DFT results

Task: estimate the MACE-MPA-0+D3(BJ) (machine-learned potential) result for ScAcTeO6 (P312, No. 149) (under uniaxial strain of -1% in the [0001] direction).
Answer: lowest zone-centre optic mode frequency (negative when imaginary) 89.09 cm^-1

Q: What does GGA-PBEsol give for ordered Ge0.2Si0.8C (R3m, No. 160) (remark: doubtful)?
A: The lattice contribution to the c-axis thermal conductivity at 300 K is 108.0 W/(m·K).

Task: estimate the HSE06+BSE result for Cs2LiTlCl6 (Fm-3m).
Answer: binding energy of the first direct exciton 0.970 eV

Q: What does GGA-PBEsol give for Al6CuIr2 (P-3m1, No. 164)?
A: The lowest zone-centre optic mode frequency (negative when imaginary) is 61.67 cm^-1, the phonon-limited basal-plane resistivity at 300 K is 12.47 micro-ohm cm, the e-ph resistivity at 300 K (I ∥ c) is 16.57 micro-ohm cm, the total EPC strength λ is 0.484 and the mean free path le of conduction electrons at 300 K is 8.743 nm.

Task: estimate the GFN1-xTB (tight binding) result for copper (under uniaxial strain of +1% in the [001] direction).
Answer: strain energy 0.110 meV per atom and longitudinal stress in uniaxial tension (+) or compression (−) 0.302 GPa

Q: What does r²SCAN give for AlNaCs2BrF5 (I4mm, No. 107)?
A: The mean clamped-ion dielectric constant is 2.270, the directionally averaged long-wavelength refractive index is 1.507 and the signed birefringence (nε − nω) is -0.025.

Task: estimate the GGA-PBEsol result for Sr3Zn (P4/mmm).
Answer: formation energy per atom -0.07 eV per atom

Q: What does r²SCAN give for NiCu2W (Pmmm, No. 47) (at the lattice parameters of WPt2Ni)?
A: The mean nearest-neighbour (NN) spacing is 2.634 Å and the average Cu-site bond length (12 nearest neighbors) is 2.714 Å.

Task: estimate the PET-OMAD-S (machine-learned potential) result for Ni2HfSi2 (Fmmm, No. 69).
Answer: B0 176 GPa

Task: estimate the HSE result for CsRbCa2Sb2 (P4mm).
Answer: formation energy per atom -0.92 eV per atom

Q: What does GGA-PBEsol give for Mg2Ge3S3Se2 (R-3m, No. 166)?
A: The V/N is 19.7 Å^3/atom.

In experiments on unstrained Hf3N4 (cubic (c-Hf3N4), I-43d), the band gap is 1.8 eV.
Q: What does r²SCAN give for c-hafnium(IV) nitride (uniaxially strained by +3% along [110], zero transverse strain)?
A: The theoretical electronic band gap is 1.37 eV.